Computed values

| formula | system | functional | remark | result |
|---|---|---|---|---|
| SiMe3(NEt2) adsorbed on α-cristobalite SiO2(101) with 2.4 OSiMe3 and 2.4 OH per nm² | coverage 0.61 per nm², intact | ωB97M-V//r2SCAN+rVV10 | not checked against measurements; one of several forms of this termination | adsorption energy, negative when adsorption is favourable -0.64 eV |
| InGaZnO<sub>4</sub> in the amorphous phase | O atom (bonded to 1 In, 1 Ga and 1 Zn; 2.93 Å from the defect) at interstitial H (charge -1; as H on metal; nearest metals Ga at 1.7 Å, Zn at 1.8 Å, Ga at 2.9 Å, Zn at 2.9 Å and Ga at 3.2 Å) | LAK on r2SCAN geometries | such values missed their lab check; a learned potential made the glass; usually not the lowest form at this charge | ¹⁷O NMR quadrupolar coupling parameter C_Q 5.43 MHz |